crystal & space group & case & method & remark & result \\
\hline
Ag₂HgGeS₂Te₂ & Fmm2 & Te-site Br, 1 out of 8 & WC & doubtful: it includes the strain energy of another functional's geometry & substitution energy E_sub -0.3 eV \\
K₂FeGeTe₄ & I4̄2m & - & DFT (PBEsol) & - & maximum local spin moment 3.241 Bohr magnetons \\
Mo2C & Pbcn & (110) surface, 7.4 Å film & DFT (PBEsol) & - & surface energy per unit area 3.2 J m-2 \\
TaNb3C2N2 & P-6m2 & (11-20) surface, 6.0 Å film & r2SCAN meta-GGA & - & work function Φ 4.0 eV \\
CsZnBr3 & C2/m & (001) surface, 17.4 Å film & DFT (PBEsol) & - & surface energy per unit area 0.1 J m-2 \\
Hf₂Zr₂Al₃ & Cmmm & neutral interstitial C atom, 28-atom host supercell & r2SCAN meta-GGA & - & density of states N(E) averaged over approximately EF ± 0.4 eV 0.542 states/eV per atom \\
HfPtGa₆ & R3̄m & - & DFT (PBEsol) & - & enthalpy of formation -0.3 eV atom⁻¹ \\
Sr₄S₃ & R3̄m & (101̄1) slab, film thickness 10.9 Å & MS0 & doubtful: it includes the strain energy of another functional's geometry & surface energy per unit area 0.9 J m-2 \\
Cd₅InHg₂Zn₄S₁₂ & Cm & pair in the close arrangement & HSE06 hybrid DFT & doubtful & calculated maximum gap around the Fermi energy 1.033 eV \\
Hf₃ZnP & Cmcm & - & PET-OMAD-S (machine-learned potential) & - & Debye temperature from elastic constants 271.7 K \\
Cu₃In & I4/mmm & (100) slab, film thickness 7.6 Å & r2SCAN+SOC & - & calculated band gap Eg 0.0 eV \\
YSc₄N₅ & I4/m & (100) slab, film thickness 10.8 Å & r2SCAN meta-GGA & - & CBM depth below vacuum 2.9 eV \\
Hf₄AuGaN₂ & P6̄m2 & Ga-site Fe, 1 out of 4 & r2SCAN+rVV10 & - & density of states N(E) averaged over approximately EF ± 0.4 eV 0.375 states/eV per atom; spin polarisation of the electronic states near the Fermi level 1.90 %; cell spin magnetic moment 2.903 Bohr magnetons; maximum local spin moment 3.032 Bohr magnetons \\
Ir₂Rh₃ & P2₁/m & (010) slab, film thickness 7.6 Å & r2SCAN meta-GGA & - & work function Φ 5.3 eV \\
Fe4CoNi3Pt4 & Imm2 & - & DFT (PBEsol) & - & average volume per atom 12 A^3/atom \\
TiNb₂Cu & P4mm & neutral interstitial H atom, 32-atom host supercell & HSE06 hybrid DFT & - & density of states N(E) averaged over approximately EF ± 0.4 eV 0.734 states/eV per atom \\
TaZn₂Al₅ & C2/m & - & r2SCAN meta-GGA & - & density of states N(E) averaged over approximately EF ± 0.4 eV 0.342 states/eV per atom \\
Hf₂Ta₃Mo₃C₈ & P1 & - & r2SCAN+SOC & - & density of states N(E) averaged over approximately EF ± 0.4 eV 0.286 states/eV per atom \\
W3MoS3Se5 & P3m1 & neutral S vacancy (site 3 of 3), 36-atom cell & r2SCAN+D3(BJ) & - & calculated maximum gap around the Fermi energy 0.228 eV; calculated gap between the highest occupied and lowest unoccupied levels 0.078 eV \\
ScCu₄ZnAl₂ & P4/mmm & - & vdW-DF-cx & - & density of states N(E) averaged over approximately EF ± 0.4 eV 0.387 states/eV per atom \\
PdNb₂S₆ & C2/m & S-site P (site 1 of 3), 1 out of 18 & rVV10 & - & density of states N(E) averaged over approximately EF ± 0.4 eV 0.221 states/eV per atom \\
NbNi₂Te₂Se & P2₁/m & two-dimensional crystal, 2-layer & r2SCAN+D3(BJ) & - & work function Φ 4.8 eV \\
WC-type NbN & P6̄m2 & Nb-site Zn, 12.5% Zn doping & r2SCAN meta-GGA & - & a-axis length 2.960 angstrom; cell parameter along the c axis 2.846 angstrom; average distance from the dopant site to its 6 nearest neighbors 2.274 angstrom; ΔV/V (per-atom volumes) -0.594 % \\
TaRuRh₂ & P4/mmm & Ru-site Ir, 1 out of 8 & HSEsol & - & density of states N(E) averaged over approximately EF ± 0.4 eV 0.469 states/eV per atom \\